{"compound": "rhombohedral gallium aluminum oxide (GaAlO3)", "space_group": "R32", "system": "R32-type order, 29% pairs of dissimilar atoms", "method": "DFT-PBEsol", "total energy with respect to the R32 configuration with 71% unlike-atom pairs [meV per atom]": -2.784}
{"compound": "hexagonal manganese platinum phosphide (MnPtP)", "space_group": "P-62m", "method": "rev-vdW-DF2", "net magnetic moment μ [Bohr magnetons per atom]": 1.0}
{"compound": "monoclinic platinum iridium silicide (PtIrSi)", "space_group": "Pm", "method": "DFT-PBEsol", "volume [Å3/atom]": 14}
{"compound": "tetragonal PrSbTe", "space_group": "P4/nmm", "method": "MACE-MPA-0 (machine-learned potential)", "formation energy from the elements [eV per atom]": -1.2}
{"compound": "rhombohedral rubidium bismuth selenide (RbBiSe2)", "space_group": "R-3m", "method": "MACE-MPA-0 (machine-learned potential)", "remark": "without LO-TO splitting", "top zone-centre optical mode [cm-1]": 170}
{"compound": "delafossite copper aluminum dioxide", "space_group": "R-3m", "system": "under biaxial strain of -1.6% in the (0001) plane", "method": "DFT-r2SCAN", "CBM effective mass [mₑ]": 0.72}
{"compound": "Mg2TlAlCl8", "space_group": "Cmmm", "method": "DFT-PBEsol", "CBM effective mass [mₑ]": 0.65}
{"compound": "cubic Au-Ag-Sn compound AuAg2Sn", "space_group": "Fm-3m", "method": "DFT-PBE", "remark": "without LO-TO splitting", "top zone-centre optical mode [cm-1]": 116}
{"compound": "wurtzite aluminium antimonide", "space_group": "P6_3mc", "system": "-2.25% [0001] uniaxial strain, lateral dimensions fixed", "method": "RPBE+D3", "strain energy per atom [meV per atom]": 5.859, "axial stress under uniaxial loading (tensile positive) [GPa]": -2.696}
{"compound": "cubic hafnium platinum silicide (HfPtSi)", "space_group": "F-43m", "method": "DFT-PBEsol", "hole conductivity effective mass (directional harmonic mean) [mₑ]": 0.437, "Hill shear modulus [GPa]": 71.41, "isotropic Young's modulus in the Voigt–Reuss–Hill (VRH) scheme [GPa]": 188.8, "C11 [GPa]": 248.4, "C12 [GPa]": 141.6}
{"compound": "omega-titanium", "method": "SevenNet-l3i5 (machine-learned potential)", "E − E_bcc [meV per atom]": -5.81}
{"compound": "TeSe3", "space_group": "P4/mmm", "system": "+1.6% uniaxial strain along [001]", "method": "PET-OMAD-S (machine-learned potential)", "volume [Å3/atom]": 24}
{"compound": "Cd2ZnCl6", "space_group": "P-3m1", "method": "GLLB-SC", "CBM effective mass [mₑ]": 0.43}
{"compound": "orthorhombic GeSi3O8", "space_group": "Cmmm", "system": "under biaxial strain of +3% in the (010) plane", "method": "DFT-PBE", "volume [Å3/atom]": 9}
{"compound": "Sr3FeWO7", "space_group": "I4mm", "method": "DFT-PBE", "near-Fermi-level density of states (DOS, window half-width ≈ 0.4 eV) [states/eV per atom]": 0.312, "spin polarization near the Fermi level [%]": -47.21, "largest atomic spin magnetic moment [Bohr magnetons]": 3.309}
{"compound": "Ge2HfTiO6", "space_group": "I4mm", "method": "RPBE", "remark": "doubtful: it includes the strain energy of another functional's geometry", "formation energy from the elements [eV per atom]": -2.1}